Simulation summary

With r²SCAN, we obtain for an interstitial Al in fluorinated silica glass (SiOF) containing 7% F (charge 0, mean over cells' lowest sites) (remark: the glass is a bond-switching model) a net Bader charge of Al of 2.60 e and a N↑ − N↓ of 1 Bohr magnetons.
With LDA, we obtain for Hf0.5Zr0.5O2, polar orthorhombic phase (Pca21) ((011) film at -2% biaxial strain, one quasi-random Hf16Zr16O64 cell, single domain, axis 1 the long one and 3 along the polarization as counted from fluorite) (remark: not checked against measurements) an elastic constant C44 of 90 GPa, an elastic constant C55 of 105 GPa and an elastic constant C66 of 147 GPa.
With B2GP-PLYP-D3(BJ)//ωB97X-D3(BJ), we obtain for gaseous MoO2EtCl (name: chloro(ethyl)dioxomolybdenum) (remark: not checked against measurements) an IP_vert of 10.48 eV, an adiabatic ionization energy (AIE) of 9.76 eV, a vertical electron affinity of 1.17 eV, an EA (adiabatic) of 1.91 eV and a VDE (anion) of 2.24 eV.
Calculations on AlN (wurtzite), La content 8.33% of cation sites (stress-free, one quasi-random Al44La4N48 cell) with r²SCAN+rVV10 yield a basal-plane static dielectric constant at fixed strain of 9.44 and an ε33^S (static) of 11.33.
With transition-state theory with Eckart tunneling on PW6B95-D3(BJ)//ωB97X-D3(BJ), we obtain for the gas-phase silylation SiH2Cl2 + Si2Cl6 → SiH2ClSiCl3 + SiCl4 (remark: not checked against measurements) a log₁₀ of the second-order rate constant (cm³ molecule⁻¹ s⁻¹) in the infinite-pressure limit at 100 °C of -49.9, a log₁₀ of the second-order rate constant (cm³ molecule⁻¹ s⁻¹) in the infinite-pressure limit at 200 °C of -42.6, a log₁₀ of the second-order rate constant (cm³ molecule⁻¹ s⁻¹) in the infinite-pressure limit at 300 °C of -37.7 and a log₁₀ of the second-order rate constant (cm³ molecule⁻¹ s⁻¹) in the infinite-pressure limit at 400 °C of -34.3.
Calculations on a 4-atom Al cluster on bare NiAl(110) (lowest flat-lying form) with r²SCAN+rVV10 yield a smallest Al-Al separation within the cluster of 2.52 Å, a nearest-neighbour distance to surface Ni of 2.30 Å, a total Hirshfeld spin moment of the cluster of 0.0 Bohr magnetons and an E_adh, frozen free-cluster reference (positive = bound) of 9.31 eV.
With scalar-relativistic r²SCAN, we obtain for a pair of neutral N and Ga atoms in vacuum (lowest electronic state found, spin-unrestricted) a ⟨S²⟩ value at R = 0.125 Å of 0.00, a ⟨S²⟩ value at R = 0.15 Å of 0.00, a ⟨S²⟩ value at R = 0.2 Å of 0.00, a ⟨S²⟩ value at R = 0.25 Å of 0.00, a ⟨S²⟩ value at R = 0.3 Å of 0.00 and a ⟨S²⟩ value at R = 0.35 Å of 0.00.
Calculations on EtOH adsorbed on fluorinated α-Al2O3(0001), with 15.3 bridging F per nm² (coverage 0.73 per nm², intact) with rev-vdW-DF2//r²SCAN+rVV10 (remark: not checked against measurements) yield an adsorbate binding energy Eb (more negative = stronger binding) of -0.23 eV.
Calculations on a lone Mo ad-atom directly on TiC(100), with no layer in between (unreacted with the surface) with GGA-PBEsol (remark: the same calculation in r2SCAN+rVV10 missed its lab check) yield an adsorption energy relative to the isolated gas-phase atom (positive = exothermic) of 4.44 eV.
With RPBE//rev-vdW-DF2, we obtain for Ti(N(CH3)2)Cp(NH) adsorbed on N/Ti-terminated TiN(100) (remark: the same calculation in rev-vdW-DF2 missed its lab check) a formation energy taking Ti(s), CH4(g), NH3(g) and H2(g) as the reference states of 6.77 eV.
Calculations on B2 RuSc (#221) with r²SCAN (remark: not checked against measurements) yield a Sc s-orbital share of the PDOS at EF of 9 %, a Sc p-state weight in the summed PDOS at EF of 2 %, a Sc-d fraction of the projected DOS at the Fermi energy of 27 %, a Ru s-orbital share of the PDOS at EF of 4 %, a Ru p-state weight in the summed PDOS at EF of 4 % and a Ru-d fraction of the projected DOS at the Fermi energy of 53 %.
With CCSD(T)//ωB97X-D3(BJ), we obtain for the gas-phase ligand-exchange reaction HfI4 + BH3 → HfHI3 + BH2I (remark: not checked against measurements) a ΔH of reaction at 298 K of 120.1 kJ/mol.
With LAK on r²SCAN geometries, we obtain for an O atom (bonded to 3 In and 1 Zn; 3.35 Å from the defect) at interstitial H (charge +1; as a hydroxyl; nearest metals Zn at 2.4 Å, Zn at 2.6 Å, In at 2.6 Å, In at 2.8 Å and In at 3.0 Å) in amorphous ternary oxide containing indium and zinc in a mole ratio of 1 to 1 (remark: such values missed their lab check; a learned potential made the glass) a nuclear quadrupole coupling constant C_Q of ¹⁷O of -1.17 MHz.
Calculations on the reaction O-H* + MoO2Cl2 → O-MoO2Cl* + HCl at a full inhibitor layer of (3-aminopropyl)triethoxysilane (bound by APTES + H* → SiC7H18NO2* + C2H6O; 1.4 per nm²), less one molecule per cell, on amorphous SiO2 with 4.1 OH per nm² (1.45 nm² cell) with rev-vdW-DF2//r²SCAN+rVV10 (remark: not checked against measurements; one patch of a glass that a learned potential made; the slab has a lower form) yield a transition-state energy relative to the separated reactants of 0.24 eV, a transition-state energy relative to the adsorbed state of 1.16 eV, a reaction energy from the separated reactants to the adsorbed products of -0.35 eV and a reaction energy including product desorption, relative to the separated reactants of -0.05 eV.
Calculations on the reaction Ru(CH2CHCHCH2)(PhEt)* → Ru(CH2CHCHCH2)* + PhEt* on Ru(0001) precovered with 7.5 H per nm² (1.59 nm² cell, PhEt: ethylbenzene) with harmonic transition-state theory on rev-vdW-DF2 (remark: this method missed its lab check on clean surfaces' barriers; the barrier may be far too high, as the path may not begin at the reactant's lowest pose; may be too fast, as any rise to the separated fragments isn't counted) yield a log10 of the forward rate coefficient in s⁻¹ at 200 °C of 8.4, a log10 of the forward rate coefficient in s⁻¹ at 300 °C of 9.1, a log10 of the forward rate coefficient in s⁻¹ at 400 °C of 9.7 and a log₁₀ of the reaction probability per gas-surface collision at 300 °C, without blocking by the layer of 0.0.
Calculations on the gas-phase reaction AlCl2(NEtMe) → AlHCl2 + MeN=CHMe with PBE0-D3(BJ) yield an imaginary frequency of the transition state (absolute value) of 647 cm-1, a dTS(C-H), breaking bond of 1.686 Å, a dTS(Al-N), breaking bond of 1.899 Å and a RTS(Al-H) for bond formation of 1.705 Å.